Calculated properties

Compound  Case  Theory  Remark  Transition level above valence band of amorphous InGaZn4O7 (+2/+1) [eV]
an O vacancy near the interface of amorphous HfO2 on amorphous InGaZn4O7  0.9 Å into the amorphous InGaZn4O7 from interface 2  HISS  one site in one model; a nearby site is lower; a lower state of another sort isn't counted; a lower structure may be missing; the same calculation in HSE06 missed its lab check  2.06